## cubic Cs3Sb in Fm-3m, -3% uniaxial strain along [110], other dimensions held
r2SCAN results
strain-induced change in total energy: 3.661 meV atom⁻¹
uniaxial stress (tension positive): -0.781 GPa

## YSc₃InN₅ in Cm, no. 8, +2.4% axial strain in the [010] direction
PET-OMat-S+D3(BJ) (machine-learned potential) results
strain-induced change in total energy: 6.749 meV atom⁻¹
uniaxial stress (tension positive): 7.325 GPa

## Cd3ZnS4 in P-43m, +1% biaxial strain in the (001) plane
PBE+D3 results
strain-induced change in total energy: 0.791 meV atom⁻¹
⟨σ∥⟩ (tension positive): 0.506 GPa

## CoNi₆Cu in P4/mmm, no. 123, -0.8% axial strain in the [001] direction
MACE-MPA-0 (machine-learned potential) results
strain-induced change in total energy: 0.337 meV atom⁻¹
uniaxial stress (tension positive): -1.208 GPa